First-principles data

Ni2MnSbO6 (space group P1) by r²SCAN+U shifted to the HSE06 gap → RI at 589 nm (vibration direction 58° from a) 2.14, principal index of refraction at λ = 589 nm with vibration direction 18° from c 2.30, RI at 589 nm (vibration direction 36° from a) 2.34
SrCe2PN5 (space group I4/mcm) by r²SCAN → basal-plane hole effective mass 0.65 m0, hole effective mass along [001] 0.53 m0
RbGaH2 (space group Pnma) by r²SCAN shifted to the HSE06 gap → calculated optical absorption onset relative to E_g 0.10 eV, direct absorption onset at α = 10 μm⁻¹ 2.25 eV, 589 nm absorption coefficient due to k-conserving transitions 0.00 per μm, theoretical maximum power conversion efficiency of a 0.5 μm thick solar cell from direct absorption 17.6 %
SrLaCuSeS2 (space group Cmcm) by r²SCAN with spin–orbit coupling → energy separation between the VBM and the split-off band 0.055 eV, valence-band spin splitting 0.00 meV, valence-band spin-splitting constant 0.00 eV Å, spin-orbit-induced spin splitting in the conduction band 0.00 meV, CB spin-splitting coefficient α 0.00 eV Å